Simulation summary

crystal  theory  remark  result
53ZrO2-47SiO2 glass (mol%)  r2SCAN+rVV10  a learned potential made the glass  mass density (ρ) 3.810 g/cc; Young's modulus E 85.9 GPa; avg. CN of cations 5.08; mean bond length ⟨d⟩ 1.931 Å; formation energy per atom -3.28 eV per atom
51.5In2O3-25.8WO3-22.7ZnO glass (mol%)  r2SCAN+rVV10  a learned potential made the glass  mass density (ρ) 6.865 g/cc; Young's modulus E 99.4 GPa; avg. CN of cations 5.49; mean bond length ⟨d⟩ 2.097 Å; formation energy per atom -1.88 eV per atom
Al0.72Si0.28O1.276N0.243 glass  r2SCAN with HSE06's shift  a learned potential made the glass  calculated E_Tauc 5.28 eV; refractive index at 633 nm 1.702
amorphous Ge27Ag20Ga19Se34  r2SCAN+rVV10  a learned potential made the glass  mass density (ρ) 5.904 g/cc; Young's modulus E 47.5 GPa; mean coordination number (MCN) 4.48; mean bond length ⟨d⟩ 2.608 Å
85.1SiO2-14.9Y2O3 glass (mol%)  r²SCAN  a learned potential made the glass  formation energy per atom -3.118 eV per atom
amorphous Y92Sr8 oxynitride with 48% N  r2SCAN+rVV10  a learned potential made the glass  mass density (ρ) 4.896 g/cc; Young's modulus E 94.4 GPa; avg. CN of cations 5.22; mean bond length ⟨d⟩ 2.329 Å; formation energy per atom -2.60 eV per atom
68.9SiO2-20TiO2-8.3B2O3-2.8Al2O3 glass (mol%)  r2SCAN with HSE06's shift  a learned potential made the glass  calculated E_Tauc 5.02 eV; refractive index at 633 nm 1.597
Ge15In15Te70 glass  r2SCAN+rVV10  a learned potential made the glass  mass density (ρ) 5.610 g/cc; Young's modulus E 23.0 GPa; mean coordination number (MCN) 2.91; mean bond length ⟨d⟩ 2.783 Å; formation energy per atom -0.0781 eV per atom
Ge16As6Se69.4Te8.6 glass  r2SCAN+D3  a learned potential made the glass  formation energy per atom -0.0689 eV per atom
Co70B15Fe8Zr7 glass  r²SCAN  a learned potential made the glass  mass density (ρ) 8.181 g/cc; mean coordination number (MCN) 12.2; mean bond length ⟨d⟩ 2.489 Å; formation energy per atom -0.0156 eV per atom
77Ta2O5-23La2O3 glass (mol%)  r2SCAN+rVV10  a learned potential made the glass  mass density (ρ) 7.405 g/cc; Young's modulus E 85.1 GPa; avg. CN of cations 6.16; mean bond length ⟨d⟩ 2.125 Å; formation energy per atom -3.21 eV per atom
Si0.56Mg0.44O0.654N0.604 glass  r2SCAN with HSE06's shift  a learned potential made the glass  calculated E_Tauc 4.79 eV; refractive index at 633 nm 1.805
88.9SiO2-7.8Al2O3-3.3P2O5 glass (mol%)  r²SCAN  a learned potential made the glass  ε_s 3.98
22.8Sc2O3-42.5HfO2-21.3La2O3-13.4Al2O3 glass (mol%)  r2SCAN+rVV10  a learned potential made the glass  mass density (ρ) 6.126 g/cc; Young's modulus E 111 GPa; avg. CN of cations 5.99; mean bond length ⟨d⟩ 2.191 Å; formation energy per atom -3.68 eV per atom
Zr0.57Si0.43ON0.667 glass  r²SCAN  a learned potential made the glass  ε_s 16.4
amorphous In74Mg26 oxide  r2SCAN with HSE06's shift  a learned potential made the glass  refractive index at 633 nm 2.058